DFT results

At the transition-state theory on r2SCAN+rVV10 level, the reaction [C6H6N]* + Hf(NMe2)4 → NMe2* + [C6H6N]Hf(NMe2)3 (Hf(NMe2)4 = tetrakis(dimethylamido)hafnium) at a full inhibitor layer of aniline (bound by aniline + OH* → C6H6N* + H2O; 4.6 per nm²) on hydroxylated (-111) surface of monoclinic HfO2 with terminal and bridging OH coverages of 2.3 and 2.3 nm⁻², respectively (at a gas pressure of 10 Pa, in a 1.31 nm² simulation cell) (remark: not checked against measurements; from a constrained structure, not a true saddle; with estimated vibrations) shows a Arrhenius activation energy of the reaction from the adsorbed state (250 °C) of 7.60 eV, a log10 of the prefactor of the reaction from the adsorbed state in s⁻¹ (250 °C) of 6.5, a log10 of the rate constant of the reaction from the adsorbed state in s⁻¹ (250 °C) of -66.7 and a log10 of the reaction probability per collision (250 °C) of -80.6.